Calculations on Nb5Pd in P4/mmm with PET-OMAD-S (machine-learned potential) yield an E_f of -0.09 eV per atom.
With PBEsol, we obtain for PdNi2 in P-3m1 an E_f of 0.08 eV per atom.
Calculations on WV2Re2Al in Imm2 (1 + 1 superlattice) with HSE06 yield an E_f of -0.15 eV per atom.
With r2SCAN, we obtain for HfTiPd6 in P4/mmm (2 + 2 superlattice) an E_f of -0.77 eV per atom.